DFT results

| Crystal | Space group | Case | Theory | Remark | Result |
|---|---|---|---|---|---|
| W2IrNi | Pmm2 | - | DFT (PBEsol) | - | DOS within ~0.2 eV of EF 0.643 states/eV per atom; mean Fermi speed 4.302 10⁵ m/s; G_VRH 151.2 GPa; E_Hill 392.7 GPa; directionally averaged bare plasma frequency 5.304 eV; direction-averaged resistivity scaling figure of merit (ρ0λ) 8.964 10⁻¹⁶ Ω m² |
| V3N2 | R-3c | using the Nb3N2 cell parameters | rSCAN | - | DOS within ~0.2 eV of EF 0.867 states/eV per atom |
| TaGeAs | I4mm | - | optB88-vdW | - | DOS within ~0.2 eV of EF 0.419 states/eV per atom; mean Fermi speed 7.173 10⁵ m/s |
| Al5P3Bi2 | R3m | - | r²SCAN+D4 | - | DOS within ~0.2 eV of EF 0.071 states/eV per atom |
| TiVC2 | R-3m | - | r2SCAN meta-GGA | - | DOS within ~0.2 eV of EF 0.407 states/eV per atom; mean Fermi speed 4.268 10⁵ m/s; directionally averaged bare plasma frequency 4.868 eV; in-plane Drude plasma frequency 4.802 eV; bare c-axis plasma frequency ωp,c 4.998 eV; direction-averaged resistivity scaling figure of merit (ρ0λ) 10.28 10⁻¹⁶ Ω m² |
| TiNi | Pnma | - | vdW-DF-cx | doubtful: the average over energy may be far from the value at the Fermi level itself, and can even change the other way | DOS within ~0.2 eV of EF 0.972 states/eV per atom |
| La3P2O | Immm | - | r2SCAN meta-GGA | - | DOS within ~0.2 eV of EF 0.281 states/eV per atom |
| SrIrFeB2 | I-4m2 | - | vdW-DF | - | DOS within ~0.2 eV of EF 0.647 states/eV per atom; spin polarisation in the vicinity of the Fermi level -62.81 %; largest local spin magnetic moment μ_spin 0.891 Bohr magnetons |